First-principles data

When tetragonal TlRaO2Br (P4mm) is calculated with r2SCAN+rVV10, the crystal density is 7.25 g/cm³, the energy relative to competing phases is 160 meV per atom, the atomisation energy per atom is 3.85 eV/atom and the density of states at the Fermi level is 0.09 per eV per atom.

We ran r²SCAN on LuMn6GaSi5 (P4mm) and found that its calculated electronic band gap is 0.00 eV.

We ran GGA-PBEsol on tetragonal Sc2TiIr5B2 (P4/mbm) and found that its net magnetization is 0.00 μB/atom.

We ran GGA-PBE on hexagonal Tb3Hf2B10 (P6/mmm) and found that its E_f is -0.73 eV/atom.

We ran r²SCAN on KBaLaTiO5 (P4/n) and found that its volume is 16.1 Å^3/atom.

When LaNiGeH (I41md) is calculated with GGA-PBE, the volume is 16.2 Å^3/atom.

We ran r²SCAN on monoclinic SrRhH7 (C2) and found that its crystal density is 3.79 g/cm³ and its atomisation energy per atom is 2.96 eV/atom.

When orthorhombic ZrIr (Pnma) is calculated with GGA-PBE, the crystal density is 12.67 g/cm³, the energy relative to competing phases is 9 meV per atom, the atomisation energy per atom is 7.64 eV/atom and the density of states at the Fermi level is 0.55 per eV per atom.

We ran r²SCAN on tetragonal LaTl (P4/mmm) (remark: the magnetic order is undecided) and found that its net magnetization is 0.00 μB/atom.

We ran r²SCAN on CsBa2CrTe4 (C2221) and found that its net magnetization is 0.00 μB/atom.

When MnFe2Co3 (Cmmm) is calculated with r²SCAN, the E_f is -0.23 eV/atom.

When tetragonal CuPdO2 (I4122) is calculated with r²SCAN, the largest local moment is 0.59 Bohr magnetons, the magnetization is 0.00 T and the FM stabilisation energy against the most favourable competing order is -36 meV per magnetic atom.

We ran r²SCAN on tetragonal VCuSi2 (P4/nmm) and found that its volume is 12.5 Å^3/atom.

When triclinic Hg7Ga11Ge7P25 (P1) is calculated with r²SCAN, the E_f is -0.22 eV/atom.

We ran r2SCAN+rVV10 on tetragonal LaPtAs (I41md) and found that its calculated electronic band gap is 0.00 eV.

When orthorhombic LiAlS2 (lithium aluminum disulfide) (Pmc21) is calculated with r²SCAN, the net magnetization is 0.00 μB/atom.